Computed values

compound & system & theory & remark & result \\
\hline
a-SiO$_{2}$ (4.1 OH/nm²) & reaction O-[C3H9Si]* + LaCp3 → O-La(C5H5)2* + [C3H9Si]C5H5 (LaCp3 = tris(cyclopentadienyl)lanthanum) at a full inhibitor layer of (dimethylamino)trimethylsilane (bound by SiMe3(NMe2) + H* → SiC3H9* + C2H7N; 2.8 per nm²), A = 1.45 nm² per cell & HSE06-D3(BJ)//r2SCAN+rVV10 & not checked against measurements; a higher saddle may lie on the way; from a constrained structure, not a true saddle; one patch of a glass that a learned potential made; the slab has a lower form; the true top may be higher & TS energy relative to separated reactants 1.70 eV \\
clean W(110) surface & reaction Mo(cht)(CO)3 → Mo(cht)(CO)2* + CO* (Mo(cht)(CO)3 = tricarbonyl(cycloheptatriene)molybdenum) at a full inhibitor layer of ethanol (bound by EtOH → C2H5O* + ½ H2; 6.7 per nm²), A = 1.48 nm² per cell & rev-vdW-DF2//r2SCAN+rVV10 & not checked against measurements; a higher saddle may lie on the way; other bonds change too; the inhibitors move aside, over an unknown barrier; the top is only an upper limit; the top may be a constrained point on the way into the layer & TS energy relative to separated reactants 2.94 eV; increase in TS energy caused by the inhibitor, relative to the uninhibited surface, each at its best site 8.16 eV \\
clean TiN(100) surface & reaction [C6H5S]* + Mo(CO)6 → [C6H5S]Mo(CO)5* + CO at a full inhibitor layer of benzenethiol (bound by PhSH → C6H5S* + ½ H2; 2.8 per nm²), less one molecule per cell,, A = 1.78 nm² per cell & r2SCAN+rVV10 & not checked against measurements & TS energy relative to separated reactants 0.32 eV; energy of the adsorbed products relative to the separated reactants -0.03 eV; reaction energy including product desorption, relative to the separated reactants -0.11 eV \\
clean Cu(111) surface & reaction [C4H7O2]* + HfCp(NMe2)3 → NMe2* + [C4H7O2]Hf(C5H5)(NMe2)2* (HfCp(NMe2)3 = (cyclopentadienyl)tris(dimethylamido)hafnium) at a full inhibitor layer of butanoic acid (bound by nPrCOOH → C4H7O2* + ½ H2; 6.1 per nm²), A = 1.48 nm² per cell & rev-vdW-DF2//r2SCAN+rVV10 & not checked against measurements; a surface atom is drawn up, over an unknown barrier; from a constrained structure, not a true saddle & TS energy relative to separated reactants 5.49 eV; activation energy E$_{a}$ referenced to the adsorbed state 5.97 eV \\
clean Ru(0001) surface & reaction Hf(NO3)4 → HfN4O12* (with its ring open) at a full inhibitor layer of acetylacetone (enol) (bound by Hacac → C5H7O2* + ½ H2; 2.5 per nm²), less one molecule per cell,, A = 1.57 nm² per cell & r2SCAN+rVV10 & not checked against measurements; other bonds change too; the true top may be higher & TS energy relative to separated reactants -5.01 eV \\
a-HfO$_{2}$ (6.7 OH/nm²) & reaction O-H* + Hf(NMe2)4 → O-Hf(NMe2)3* + HNMe2 (Hf(NMe2)4 = tetrakis(dimethylamido)hafnium) at a full inhibitor layer of isopropanol (bound by iPrOH + OH* → C3H7O* + H2O; 5.0 per nm²), less one molecule per cell,, A = 1.19 nm² per cell & rev-vdW-DF2//r2SCAN+rVV10 & not checked against measurements; one patch of a glass that a learned potential made & TS energy relative to separated reactants 1.98 eV; activation energy E$_{a}$ referenced to the adsorbed state 2.60 eV; increase in TS energy caused by the inhibitor, relative to the uninhibited surface, each at its best site 3.65 eV; energy of the adsorbed products relative to the separated reactants 1.27 eV; reaction energy including product desorption, relative to the separated reactants 1.01 eV \\
a-Al$_{2}$O$_{3}$ (7.2 OH/nm²) & reaction [C2H3O2]* + MoO2(acac)2 → acac* + [C2H3O2]MoO2(acac)* (MoO2(acac)2 = bis(acetylacetonato)dioxomolybdenum) at a full inhibitor layer of acetic acid (bound by AcOH + OH* → C2H3O2* + H2O; 5.4 per nm²), A = 1.11 nm² per cell & HSE06-D3(BJ)//r2SCAN+rVV10 & not checked against measurements; a higher saddle may lie on the way; from a constrained structure, not a true saddle; one patch of a glass that a learned potential made; the reference layer relaxed to a lower form; the slab has a lower form & TS energy relative to separated reactants 2.35 eV \\
hydroxylated hexagonal La2O3(0001), with 10.0 OH per nm² & reaction MoO2Cl2 → MoO2Cl* + Cl*, 1.20 nm² cell & rev-vdW-DF2//r2SCAN+rVV10 & r2SCAN+rVV10 missed its lab check on barriers; a higher saddle may lie on the way; an unconfirmed saddle; other bonds change too; the slab has a lower form; the surface has many forms, and lower ones may exist & TS energy relative to separated reactants -2.66 eV \\
monoclinic ZrO$_{2}$(-111), hydroxylated (4.5 bridging OH per nm²) & reaction [C6H5N]H* + Zr(NMe2)4 → [C6H5N]Zr(NMe2)3* + HNMe2 (Zr(NMe2)4 = tetrakis(dimethylamido)zirconium) at a full inhibitor layer of aniline (bound by aniline + OH* → C6H6N* + H2O; 2.3 per nm²), less one molecule per cell,, A = 1.33 nm² per cell & r2SCAN+rVV10 & not checked against measurements & TS energy relative to separated reactants -0.89 eV; activation energy E$_{a}$ referenced to the adsorbed state 1.25 eV; energy of the adsorbed products relative to the separated reactants -2.07 eV; reaction energy including product desorption, relative to the separated reactants -2.51 eV \\
native oxide of molybdenum, modeled as amorphous MoO$_{3}$ with 4.1 OH per nm² & reaction O-H* + MoCl5 → O-MoCl4* + HCl at a full inhibitor layer of bis(dimethylamino)dimethylsilane (bound by SiMe2(NMe2)2 + H* → SiC4H12N* + C2H7N; 2.0 per nm²), A = 1.46 nm² per cell & HSE06-D3(BJ)//r2SCAN+rVV10 & not checked against measurements; from a constrained structure, not a true saddle; its electronic state is in doubt; one patch of a glass that a learned potential made & TS energy relative to separated reactants -0.16 eV; increase in TS energy caused by the inhibitor, relative to the uninhibited surface, each at its best site -0.04 eV \\
bare Mo(110) & reaction Mo(CO)6 → Mo(CO)5* + CO* at a full inhibitor layer of acetic acid (bound by AcOH → C2H3O* + O* + ½ H2; 3.9 per nm²), 1.54 nm² cell & optB88-vdW//r2SCAN+rVV10 & not checked against measurements; from a constrained structure, not a true saddle; other bonds change too & TS energy relative to separated reactants 0.74 eV; activation energy E$_{a}$ referenced to the adsorbed state 1.43 eV; increase in TS energy caused by the inhibitor, relative to the uninhibited surface, each at its best site 5.06 eV \\
clean Co(0001) surface & reaction [C2H5O]* + MoCl5 → Cl* + [C2H5O]MoCl4* at a full inhibitor layer of ethanol (bound by EtOH → C2H5O* + ½ H2; 5.4 per nm²), less one molecule per cell,, A = 1.47 nm² per cell & r2SCAN+rVV10 & not checked against measurements; from a constrained structure, not a true saddle; the reference layer relaxed to a lower form & TS energy relative to separated reactants -2.60 eV; activation energy E$_{a}$ referenced to the adsorbed state 1.26 eV \\